Simulation summary

We ran DFT (r2SCAN) on hexagonal Co<sub>2</sub>NiCaO<sub>6</sub> [P6<sub>3</sub>/m, hexagonal] and found that its compression modulus is 132 GPa.
We ran r2SCAN+rVV10 on NdSbSe [Pnma] and found that its compression modulus is 56 GPa.
We ran r2SCAN+rVV10 on MgI [P63/mmc] and found that its compression modulus is 15 GPa.
When cubic Os<sub>3</sub>ScC [Pm-3m, cubic] is calculated with DFT (r2SCAN), the compression modulus is 296 GPa.
When orthorhombic YAsSe [Pnma, orthorhombic] is calculated with DFT (r2SCAN), the compression modulus is 79 GPa.
When hexagonal VLiS<sub>2</sub> [P6<sub>3</sub>/mmc, hexagonal] is calculated with r2SCAN+rVV10, the compression modulus is 67 GPa.
When monoclinic Os<sub>4</sub>Ni<sub>2</sub>Sc<sub>3</sub> [C2/m, monoclinic] is calculated with DFT (r2SCAN), the compression modulus is 216 GPa.
When orthorhombic AlLuCaSi<sub>2</sub> [Pnma, orthorhombic] is calculated with DFT (r2SCAN), the compression modulus is 82 GPa.
We ran DFT (r2SCAN) on trigonal HgTe<sub>5</sub> [P3<sub>2</sub>21, trigonal] and found that its compression modulus is 15 GPa.
When Cs4Cu2Cd5S8 [C2] is calculated with DFT (r2SCAN), the compression modulus is 24 GPa.
When CdZnSb3As [P41] is calculated with DFT (r2SCAN), the compression modulus is 44 GPa.
We ran DFT (r2SCAN) on cubic BaI<sub>2</sub>O<sub>6</sub> [Pa-3, cubic] and found that its compression modulus is 7 GPa.